With DFT-HSE06, we obtain for the N–C complex (Nᵢ–C_Si) in elemental silicon-I (total spin moment of 0 μB in the +1 charge state and 1 μB in the 0 charge state) a mass-weighted atomic displacement between the relaxed +1 and 0 charge states of 1.77 amu^½ Å and a max. atomic displacement, +1/0 of 0.31 Å.
With DFT-r2SCAN, we obtain for a Te substitutional on O (Te_O) in α-aluminum(III) oxide (total spin moment of 1 μB in the +1 charge state and 0 μB in the 0 charge state) a mass-weighted atomic displacement between the relaxed +1 and 0 charge states of 2.56 amu^½ Å and a max. atomic displacement, +1/0 of 0.20 Å.
With HISS, we obtain for the S–F complex (S_O–F_O) in α-quartz silicon(IV) oxide [P3₂21, No. 154] (total magnetization (μB): 1 for q = 0, 0 for q = -1, metastable minimum for q = -1) (remark: one charge is never the lowest (negative U)) a mass-weighted atomic displacement between the relaxed 0 and -1 charge states of 8.13 amu^½ Å and a max. atomic displacement, 0/-1 of 0.62 Å.
Calculations on a substitutional Ag impurity (Ag_C) in cubic diamond (carbon) (total spin moment of 2 μB in the +1 charge state and 3 μB in the 0 charge state) with DFT-r2SCAN (remark: the spin is unsure) yield a mass-weighted atomic displacement between the relaxed +1 and 0 charge states of 0.96 amu^½ Å and a max. atomic displacement, +1/0 of 0.08 Å.
Calculations on the vacancy–P complex (V_N–P_Si) in beta-trisilicon tetranitride (on N bonded to 3 Si at 1.74 Å on average, magnetization 1 μB per cell at charge +1 and 0 μB per cell at charge 0) with HISS (remark: one charge is never the lowest (negative U)) yield a mass-weighted atomic displacement between the relaxed +1 and 0 charge states of 1.80 amu^½ Å and a max. atomic displacement, +1/0 of 0.20 Å.